Simulation summary

formula, symmetry, case, theory, remark, result
MnBiS₂Br, C2/m, "In_Mn (next to 4 Br and 2 S), 1 of 6 replaced", rev-vdW-DF2, not the ground state, net spin moment of the cell 24 μB; largest spin moment on one atom 4.307 μB
LiNbIrAl, F4̄3m, "Li_Ir⁰, 32-site supercell", HSE06, -, theoretical widest gap near the Fermi level 0.396 eV; theoretical gap between filled and empty levels 0.000 eV
MgMoPd₆, P4/mmm, "Co_Pd (next to 4 Mo and 8 Pd), 1 of 24 replaced", PBEsol, -, density of states within about 0.4 eV of the Fermi level 0.633 states/eV per atom
Sc₄Pt₃Ga(112̄0), R3̄m, slab thickness = 11.6 Å, PET-OMat-S (machine-learned potential), -, surface energy 1.07 J/m²
Ag2Cu3, P4/mmm, -, r2SCAN, -, lattice constant a 2.826 Å; lattice constant c 17.29 Å; density 9.772 g/cm³; mean distance to the nearest neighbour 2.581 Å; shortest distance between two atoms 2.466 Å
K₂CaBr₄(100), C2/m, slab thickness = 18.3 Å, N12-SX, -, electron affinity 1.39 eV
At2Br, C2, "sheet, 1 layer", rVV10, -, electron affinity 4.96 eV
AuCoO₂, R3̄m, -, r2SCAN, -, lattice constant a 2.883 Å; lattice constant c 18.25 Å; density 10.91 g/cm³; mean distance to the nearest neighbour 1.960 Å; shortest distance between two atoms 1.915 Å
CrFe₄Rh, F4̄3m, "V_Rh⁰, supercell size: 24 atoms, reference: pure elements", mBEEF, doubtful: it includes the strain energy of another functional's geometry, formation energy 3.80 eV
Ba₂Ga₃Si, P6̄m2, -, GAM, -, theoretical band gap 0.00 eV
CdZn3Se2Te2, Cm, "(010) surface, 10.5 Å film", mBEEF, -, ionization potential 5.87 eV
Zr₄MoIn₃, P4/mmm, -, PBEsol, -, density of states within about 0.4 eV of the Fermi level 0.646 states/eV per atom